Simulation summary

compound	symmetry	theory	result
La2Pt4AlSi3	P-4m2	r2SCAN	resistivity times mean free path along worst axis 54.0 ×10⁻¹⁶ Ω m²
BaMg4Au	Pmma	r2SCAN	unscreened plasma energy of free electrons 3.82 eV; least unscreened plasma energy over polarisations 2.41 eV; lowest plasmon 9.17 eV; plasmonic quality −ε1/ε2 at 633 nm 0.71; sunlight absorbed by an opaque piece 31 %; daylight through a 10 nm film 30 %
Bi3GaS6	Cmc2_1	r²SCAN shifted to the HSE06 gap + SOC	computed onset above band gap 0.07 eV; onset of direct absorption at 10 per μm 1.96 eV; direct absorption at 589 nm 17 per μm; efficiency of an ideal solar cell 0.5 μm thick by direct absorption 27.9 %
La2NiCuBi4	P-4m2	r²SCAN+rVV10	interband ε2 (3 eV) 13; interband ε2 (5 eV) 7.7